Calculated properties

We ran DFT (r2SCAN) on an O atom (bonded to 2 In and 1 Ga; 3.09 Å from the defect) at an O vacancy holding one H (charge +1; as H on metal; the missing O was bonded to 3 In and 1 Zn; nearest metals Zn at 1.8 Å, In at 2.2 Å, In at 2.3 Å, In at 2.5 Å and Zn at 3.0 Å) in amorphous form of InGaZnO4 (remark: such values missed their lab check; a learned potential made the glass) and found that its ¹⁷O C_Q is 4.61 MHz and its electric-field-gradient (EFG) asymmetry η is 0.52.
We ran r2SCAN+rVV10 on Ti substituting for Hf at the 180° domain wall on (010) in ferroelectric orthorhombic (Pca2_1) HfO2 (same tetragonal distortion in both domains, no polar-layer offset, q = 0, defect at nonpolar parent coordinates (0, 0, 0), 53 Å² of DW per defect) (remark: not checked against measurements) and found that its binding energy of the defect to the domain wall, positive for attraction is 0.267 eV and its energy difference between the two domains (absolute value) is 0.001 eV.
When Nb2SnC MAX phase (r2SCAN-relaxed structure) is calculated with PBEsol + Boltzmann transport with a constant mean free path (remark: the same calculation in r2SCAN missed its lab check; a component's sign depends on the scattering that is assumed), the 295 K ordinary Hall coeff. (low field, B along a, − for electrons, + for holes) is -3.08 ×10⁻¹⁰ m³/C, the normal Hall coefficient at 295 K in a weak magnetic field parallel to c (negative for n-type conduction) is 0.703 ×10⁻¹⁰ m³/C and the direction-averaged ordinary low-field Hall coefficient RH at 295 K (negative for electrons) is -1.82 ×10⁻¹⁰ m³/C.
We ran RPBE//r2SCAN+rVV10 on the reaction phenol → OPh* + H* (by O-H scission, with the H going to the surface's N) on bare TiN(100) surface (1.16 nm² supercell) (remark: r2SCAN+rVV10 missed its lab check on barriers) and found that its transition-state energy relative to the adsorbed state is 0.21 eV and its ETS relative to the separated reactants is 0.56 eV.
We ran r2SCAN+rVV10 on a neutral Si atom on Ga's site in clean (111)A surface of GaAs with 2×2 reconstruction (1.66 nm² surface cell) and found that its Bader charge of the Si atom (in the top atomic layer) is 0.71 e, its Bader charge of the Si atom (in the third atomic layer) is 1.10 e and its Bader charge of the Si atom (in the fifth atomic layer) is 1.21 e.
We ran ωB97M-V//ωB97X-D3(BJ) on gaseous Mo(CO)4(CNMe) (name: tetracarbonyl(methyl isocyanide)molybdenum) (remark: not checked against measurements) and found that its vertical electron affinity (VEA) is 1.03 eV, its EA (adiabatic) is 1.27 eV and its anion vertical electron detachment energy (VEDE) is 1.80 eV.
We ran transition-state theory on rev-vdW-DF2//r2SCAN+rVV10 on the reaction RuO4 → RuO3* + O* on W(110) (clean surface) (10 Pa gas pressure, 1.13 nm² cell) (remark: this method missed its lab check on sticking probabilities; a higher saddle may lie on the way; a lower, reacted state exists; an upper limit; no saddle was found; other bonds change too) and found that its log10 of the net rate per site in s⁻¹ at 150 °C, for this reaction in the absence of competing ones is 4.3, its log10 of the net rate per site in s⁻¹ at 250 °C, for this reaction in the absence of competing ones is 4.3, its log10 of the net rate per site in s⁻¹ at 350 °C, for this reaction in the absence of competing ones is 4.2 and its log10 of the net rate per site in s⁻¹ at 450 °C, for this reaction in the absence of competing ones is 4.2.
We ran rev-vdW-DF2//r2SCAN+rVV10 on the etch step *HfBr + HBr(g) → *HfBr-Br + H (on 1 O) (HBr splitting its H-Br bond; once the site has reacted with 1 HBr) on clean m-HfO2(-111) (1.31 nm² surface cell) (remark: not checked against measurements; the saddle may be that of another motion) and found that its Ea from an intermediate is 0.37 eV and its transition state energy with respect to the separated reactants is -0.33 eV.